CsKSe in P4/nmm by PET-OMAD-S+D3(BJ) (machine-learned potential) -> arithmetic mean of the Voigt and Reuss shear moduli 8.99 GPa, VRH Young's modulus 23.19 GPa, elastic modulus C11 29.51 GPa, elastic modulus C12 10.93 GPa, elastic modulus C13 12.33 GPa, elastic modulus C33 36.87 GPa
Y3InO6 in R3 by HSEsol -> arithmetic mean of the Voigt and Reuss shear moduli 67.00 GPa, VRH Young's modulus 176.7 GPa, maximum zone-centre vibrational frequency of the computational cell 607.9 cm^-1, energy relative to the composition-weighted average of In2O3 and Y2O3 in their R-3c forms 14.96 meV/atom, VRH Poisson's ratio 0.319, polycrystalline P-wave velocity 6.595 km/s
NbPd2Ta in #123 by PET-OMat-S (machine-learned potential) -> arithmetic mean of the Voigt and Reuss shear moduli 79.87 GPa, VRH Young's modulus 210.4 GPa, elastic modulus C11 255.2 GPa, elastic modulus C12 216.8 GPa, elastic modulus C13 110.0 GPa, elastic modulus C33 339.9 GPa
CrNb3Ru4 in #229 by PET-OMat-S (machine-learned potential) -> arithmetic mean of the Voigt and Reuss shear moduli 33.47 GPa, VRH Young's modulus 95.31 GPa, elastic modulus C11 216.6 GPa, elastic modulus C12 204.5 GPa, elastic modulus C44 84.74 GPa, VRH Poisson's ratio 0.424
AuInGe2O6 in R3 by SevenNet-0 (machine-learned potential) -> arithmetic mean of the Voigt and Reuss shear moduli 46.81 GPa, VRH Young's modulus 122.7 GPa, elastic modulus C11 225.5 GPa, elastic modulus C12 109.2 GPa, elastic modulus C13 52.67 GPa, elastic modulus C33 140.1 GPa
F6HfInNa in #149 by PET-MAD-S 1.6 (machine-learned potential) -> arithmetic mean of the Voigt and Reuss shear moduli 8.86 GPa, VRH Young's modulus 23.80 GPa, elastic modulus C11 43.08 GPa, elastic modulus C12 29.46 GPa, elastic modulus C13 13.63 GPa, elastic modulus C33 35.09 GPa
Cl4K2Pt in #123 by PBEsol -> arithmetic mean of the Voigt and Reuss shear moduli 8.24 GPa, VRH Young's modulus 20.74 GPa, elastic modulus C11 30.61 GPa, elastic modulus C12 6.05 GPa, elastic modulus C13 7.90 GPa
AgAl2LiSe4 in #82 by MACE-MPA-0 (machine-learned potential) -> arithmetic mean of the Voigt and Reuss shear moduli 16.98 GPa, VRH Young's modulus 44.82 GPa, elastic modulus C11 57.44 GPa, elastic modulus C12 31.24 GPa, elastic modulus C13 35.72 GPa, elastic modulus C33 52.28 GPa
CaBe2P2 in P-3m1 by PET-OMAD-S (machine-learned potential) -> arithmetic mean of the Voigt and Reuss shear moduli 61.60 GPa, VRH Young's modulus 148.8 GPa, elastic modulus C11 182.5 GPa, elastic modulus C12 35.14 GPa, elastic modulus C13 39.29 GPa, elastic modulus C33 170.4 GPa
N2NaTa in #122 by PBEsol -> arithmetic mean of the Voigt and Reuss shear moduli 36.16 GPa, VRH Young's modulus 92.40 GPa, elastic modulus C11 120.7 GPa, elastic modulus C12 33.46 GPa, elastic modulus C13 55.35 GPa
BaBr5SbSr3 in #44 by PET-OMat-S+D3(BJ) (machine-learned potential) -> arithmetic mean of the Voigt and Reuss shear moduli 12.52 GPa, VRH Young's modulus 32.07 GPa, maximum zone-centre vibrational frequency of the computational cell 149.3 cm^-1, VRH Poisson's ratio 0.281, polycrystalline P-wave velocity 3.143 km/s, transverse sound velocity v_t of the polycrystalline aggregate 1.735 km/s
O4PbZn2 in #65 by SevenNet-0 (machine-learned potential) -> arithmetic mean of the Voigt and Reuss shear moduli 41.22 GPa, VRH Young's modulus 111.3 GPa, VRH Poisson's ratio 0.350, polycrystalline P-wave velocity 4.962 km/s, transverse sound velocity v_t of the polycrystalline aggregate 2.386 km/s, Debye temperature from elastic constants 338.2 K
Ra2LaBiO6 in C2/m by r2SCAN -> arithmetic mean of the Voigt and Reuss shear moduli 38.72 GPa, VRH Young's modulus 104.3 GPa, VRH Poisson's ratio 0.347, polycrystalline P-wave velocity 4.422 km/s, transverse sound velocity v_t of the polycrystalline aggregate 2.140 km/s
InNi3Sn2 in #191 by SevenNet-l3i5 (machine-learned potential) -> arithmetic mean of the Voigt and Reuss shear moduli 34.95 GPa, VRH Young's modulus 94.81 GPa, elastic modulus C11 151.6 GPa, elastic modulus C12 94.84 GPa, elastic modulus C13 75.69 GPa, elastic modulus C33 197.7 GPa
Hf2Cr3Mn in R-3m by PET-OMat-S (machine-learned potential) -> arithmetic mean of the Voigt and Reuss shear moduli 63.25 GPa, VRH Young's modulus 170.5 GPa, elastic modulus C11 271.6 GPa, elastic modulus C12 142.0 GPa, elastic modulus C13 146.7 GPa, elastic modulus C33 262.5 GPa
CaGa2N2P2Si in #42 by PBEsol -> arithmetic mean of the Voigt and Reuss shear moduli 52.03 GPa, VRH Young's modulus 133.3 GPa, maximum zone-centre vibrational frequency of the computational cell 775.2 cm^-1, VRH Poisson's ratio 0.282, polycrystalline P-wave velocity 6.635 km/s, transverse sound velocity v_t of the polycrystalline aggregate 3.659 km/s
CuInSTe in #9 by PET-OMAD-S (machine-learned potential) -> arithmetic mean of the Voigt and Reuss shear moduli 20.92 GPa, VRH Young's modulus 56.02 GPa, maximum zone-centre vibrational frequency of the computational cell 295.6 cm^-1, energy relative to the composition-weighted average of CuInS2 and CuInTe2 in their I-42d forms 17.30 meV/atom, VRH Poisson's ratio 0.339, polycrystalline P-wave velocity 3.899 km/s
AuI4K5 in #139 by LDA -> arithmetic mean of the Voigt and Reuss shear moduli 6.87 GPa, VRH Young's modulus 18.23 GPa, elastic modulus C11 27.06 GPa, elastic modulus C12 21.72 GPa, elastic modulus C13 3.76 GPa
Ge3Si2C in I-4m2 by PET-MAD-S 1.6 (machine-learned potential) -> arithmetic mean of the Voigt and Reuss shear moduli 61.42 GPa, VRH Young's modulus 153.0 GPa, elastic modulus C11 182.3 GPa, elastic modulus C12 42.91 GPa, elastic modulus C13 69.67 GPa, elastic modulus C33 172.9 GPa
CdHg4SeTe4 in #160 by Stillinger-Weber (force field) -> arithmetic mean of the Voigt and Reuss shear moduli 16.21 GPa, VRH Young's modulus 43.33 GPa, elastic modulus C11 67.96 GPa, elastic modulus C12 33.57 GPa, elastic modulus C13 30.79 GPa, elastic modulus C33 70.13 GPa
Cd4S2SeTe in #8 by MACE-MPA-0 (machine-learned potential) -> arithmetic mean of the Voigt and Reuss shear moduli 13.95 GPa, VRH Young's modulus 37.67 GPa, VRH Poisson's ratio 0.351, polycrystalline P-wave velocity 3.468 km/s, transverse sound velocity v_t of the polycrystalline aggregate 1.663 km/s, Debye temperature from elastic constants 179.9 K
ZnSc2O4 in Fd-3m by rigid-ion Morse (force field) -> arithmetic mean of the Voigt and Reuss shear moduli 75.79 GPa, VRH Young's modulus 197.6 GPa, elastic modulus C11 251.8 GPa, elastic modulus C12 125.4 GPa, elastic modulus C44 85.57 GPa, VRH Poisson's ratio 0.303
F3O3Rb3Te in #146 by SevenNet-l3i5 (machine-learned potential) -> arithmetic mean of the Voigt and Reuss shear moduli 11.66 GPa, VRH Young's modulus 30.96 GPa, elastic modulus C11 47.60 GPa, elastic modulus C12 26.80 GPa, elastic modulus C13 22.67 GPa, elastic modulus C33 34.97 GPa
In2RhZn in #123 by SevenNet-0 (machine-learned potential) -> arithmetic mean of the Voigt and Reuss shear moduli 6.57 GPa, VRH Young's modulus 19.29 GPa, elastic modulus C11 118.1 GPa, elastic modulus C12 79.64 GPa, elastic modulus C13 101.1 GPa, elastic modulus C33 120.8 GPa